DFT results

[scalar-relativistic CCSD(T)] isolated neutral As–Cd atom pair, lowest-energy state found, with respect to the isolated atoms (remark: not checked against measurements): interaction energy at a separation of 2.4 Å = 0.288 eV, interaction energy at a separation of 2.6 Å = 0.022 eV
[scalar-relativistic Hartree-Fock] isolated neutral Cu–Hg atom pair, lowest-energy state found, with respect to the isolated atoms (remark: not checked against measurements): interaction energy at a separation of 0.8 Å = 482.3 eV, interaction energy at a separation of 0.9 Å = 297.1 eV, interaction energy at a separation of 1 Å = 188.3 eV, interaction energy at a separation of 1.1 Å = 122.1 eV, interaction energy at a separation of 1.2 Å = 80.36 eV, interaction energy at a separation of 1.3 Å = 52.20 eV
[scalar-relativistic PBE0] an isolated pair of neutral Na and Sr atoms, lowest electronic state found, relative to the separate atoms (remark: not checked against measurements): interaction energy at a separation of 1.1 Å = 58.90 eV, interaction energy at a separation of 1.2 Å = 42.02 eV, interaction energy at a separation of 1.3 Å = 30.08 eV, interaction energy at a separation of 1.4 Å = 21.50 eV, interaction energy at a separation of 1.5 Å = 15.49 eV, interaction energy at a separation of 1.6 Å = 11.29 eV
[scalar-relativistic CCSD(T)] isolated neutral Mo–Te atom pair, lowest-energy state found, with respect to the isolated atoms (remark: not checked against measurements): interaction energy at a separation of 0.35 Å = 8502.7 eV, interaction energy at a separation of 0.4 Å = 5842.3 eV, interaction energy at a separation of 0.45 Å = 4201.9 eV, interaction energy at a separation of 0.5 Å = 3125.6 eV, interaction energy at a separation of 0.6 Å = 1800.2 eV, interaction energy at a separation of 0.7 Å = 1041.3 eV
[scalar-relativistic CCSD(T)] isolated neutral Ru–Ag atom pair, lowest-energy state found, with respect to the isolated atoms (remark: not checked against measurements): interaction energy at a separation of 0.4 Å = 5648.8 eV, interaction energy at a separation of 0.45 Å = 4026.6 eV, interaction energy at a separation of 0.6 Å = 1699.0 eV, interaction energy at a separation of 0.7 Å = 983.6 eV, interaction energy at a separation of 0.8 Å = 567.5 eV, interaction energy at a separation of 0.9 Å = 337.7 eV
[scalar-relativistic PBE0] an isolated pair of neutral Zn and As atoms, lowest electronic state found, relative to the separate atoms (remark: not checked against measurements): interaction energy at a separation of 1.2 Å = 40.43 eV, interaction energy at a separation of 1.3 Å = 25.89 eV, interaction energy at a separation of 1.4 Å = 16.58 eV, interaction energy at a separation of 1.5 Å = 10.52 eV, interaction energy at a separation of 1.6 Å = 6.535 eV, interaction energy at a separation of 1.8 Å = 2.246 eV
[scalar-relativistic LDA] an isolated pair of neutral Cr and In atoms, lowest electronic state found, relative to the separate atoms (remark: not checked against measurements): interaction energy at a separation of 2 Å = 1.070 eV, interaction energy at a separation of 2.2 Å = -0.543 eV, interaction energy at a separation of 2.4 Å = -1.390 eV, interaction energy at a separation of 2.6 Å = -1.698 eV
[scalar-relativistic r2SCAN] isolated neutral F–Sb atom pair, lowest-energy state found, with respect to the isolated atoms (remark: not checked against measurements): interaction energy at a separation of 1.1 Å = 43.38 eV, interaction energy at a separation of 1.2 Å = 23.82 eV, interaction energy at a separation of 1.3 Å = 11.83 eV, interaction energy at a separation of 1.4 Å = 4.606 eV, interaction energy at a separation of 1.5 Å = 0.336 eV, interaction energy at a separation of 1.6 Å = -2.111 eV
[scalar-relativistic r2SCAN] isolated neutral F–Sn atom pair, lowest-energy state found, with respect to the isolated atoms (remark: not checked against measurements): interaction energy at a separation of 1.1 Å = 43.21 eV, interaction energy at a separation of 1.2 Å = 23.78 eV, interaction energy at a separation of 1.3 Å = 11.69 eV, interaction energy at a separation of 1.4 Å = 4.307 eV, interaction energy at a separation of 1.5 Å = -0.103 eV, interaction energy at a separation of 1.6 Å = -2.662 eV
[scalar-relativistic MP2] isolated neutral Ca–Sb atom pair, lowest-energy state found, with respect to the isolated atoms (remark: not checked against measurements; less sure, as one determinant describes the pair poorly): interaction energy at a separation of 2.6 Å = -0.049 eV
[scalar-relativistic LDA] an isolated pair of neutral Si and Rb atoms, lowest electronic state found, relative to the separate atoms (remark: not checked against measurements): interaction energy at a separation of 0.5 Å = 1064.1 eV, interaction energy at a separation of 0.6 Å = 600.3 eV, interaction energy at a separation of 0.7 Å = 361.4 eV, interaction energy at a separation of 0.8 Å = 234.0 eV, interaction energy at a separation of 0.9 Å = 159.1 eV, interaction energy at a separation of 1 Å = 109.8 eV
[scalar-relativistic PBE0] an isolated pair of neutral Cl and Re atoms, lowest electronic state found, relative to the separate atoms (remark: not checked against measurements; lacks spin-orbit coupling, which matters here): interaction energy at a separation of 1 Å = 131.8 eV, interaction energy at a separation of 1.1 Å = 83.14 eV, interaction energy at a separation of 1.2 Å = 52.18 eV, interaction energy at a separation of 1.3 Å = 32.64 eV, interaction energy at a separation of 1.4 Å = 19.99 eV, interaction energy at a separation of 1.5 Å = 11.37 eV
[scalar-relativistic MP2] isolated neutral S–Pd atom pair, lowest-energy state found, with respect to the isolated atoms (remark: not checked against measurements): interaction energy at a separation of 0.6 Å = 770.7 eV, interaction energy at a separation of 0.7 Å = 468.8 eV, interaction energy at a separation of 0.8 Å = 285.1 eV, interaction energy at a separation of 0.9 Å = 169.8 eV, interaction energy at a separation of 1 Å = 101.8 eV, interaction energy at a separation of 1.1 Å = 61.76 eV
[scalar-relativistic PBE0] isolated neutral Cr–Tl atom pair, lowest-energy state found, with respect to the isolated atoms (remark: not checked against measurements): interaction energy at a separation of 0.7 Å = 769.8 eV, interaction energy at a separation of 0.8 Å = 454.6 eV, interaction energy at a separation of 0.9 Å = 281.6 eV
[scalar-relativistic r2SCAN] an isolated pair of neutral Li and Ir atoms, lowest electronic state found, relative to the separate atoms (remark: not checked against measurements): interaction energy at a separation of 0.125 Å = 9564.6 eV, interaction energy at a separation of 0.15 Å = 6796.8 eV, interaction energy at a separation of 0.2 Å = 3748.7 eV, interaction energy at a separation of 0.25 Å = 2282.8 eV, interaction energy at a separation of 0.3 Å = 1494.9 eV, interaction energy at a separation of 0.35 Å = 1022.1 eV
[scalar-relativistic Hartree-Fock] isolated neutral P–Cs atom pair, lowest-energy state found, with respect to the isolated atoms (remark: not checked against measurements): interaction energy at a separation of 1.2 Å = 81.84 eV, interaction energy at a separation of 1.3 Å = 56.72 eV, interaction energy at a separation of 1.4 Å = 39.02 eV, interaction energy at a separation of 1.5 Å = 26.81 eV, interaction energy at a separation of 1.6 Å = 18.51 eV, interaction energy at a separation of 1.8 Å = 9.201 eV